First-principles data

DFT (r2SCAN) gives tetragonal Ir2PtNi (I-4m2) a lattice constant a of 3.786 Å, a lattice constant c of 7.585 Å, a density of 19.49 g/cm³, a mean distance to the nearest neighbour of 2.677 Å, a shortest distance from Ni to its first shell of neighbours of 2.677 Å and a longest distance from Ni to its first shell of neighbours of 2.680 Å. DFT (r2SCAN) gives Cd2Sn2As2BiSb (C2) (+2.4% uniaxial strain along [100], other dimensions held) a lowest optical phonon at the zone centre (negative if imaginary) of 35.98 cm⁻¹. MACE-MPA-0 (machine-learned potential) predicts that orthorhombic Rb2V2Br5Cl (Amm2) (remark: not the ground state) has a volume of 31.8 Å³/atom. HISS+SOC gives trigonal SrNiSeO6 (P312) a mean electron effective mass of 2.43 m_e. DFT (PBEsol) predicts that tetragonal In2AlAs2Sb (I-4m2) (P = 4.5 GPa) has a volume of 26.3 Å³/atom. r²SCAN+D3(BJ) gives C4N6 (Cmce) (at 2 GPa) a lowest optical phonon at the zone centre (negative if imaginary) of 80.32 cm⁻¹. HISS predicts that tetragonal Pb2SeTe (P4/nmm) (ε_biax = +0.8% in the (001) plane) (remark: without LO-TO splitting) has a highest zone-center phonon frequency of 129 cm-1. PET-MAD-S 1.6 (machine-learned potential) gives tetragonal Zn3Cu (I4/mmm) (remark: without LO-TO splitting) a highest zone-center phonon frequency of 210 cm-1. AM05 gives tetragonal SrAgAl6 (P4/mmm) a density of states within about 0.2 eV of the Fermi level of 0.289 states/eV per atom. DFT (r2SCAN) predicts that monoclinic Ti2TaV3C4 (C2) has a formation energy of -0.76 eV/atom. DFT (LDA) predicts that tetragonal Ca4Ag (I4/m) has an elastic constant C33 of 48.84 GPa, an elastic constant C44 of 13.23 GPa, a Poisson's ratio (Hill average) of 0.360, a longitudinal speed of sound in a polycrystal of 3.506 km/s, a transverse speed of sound in a polycrystal of 1.638 km/s and an elastic Debye temperature of 172.0 K. BEEF-vdW predicts that tetragonal Na3LiCl3Br (P4/mmm) has a bulk modulus of 25 GPa.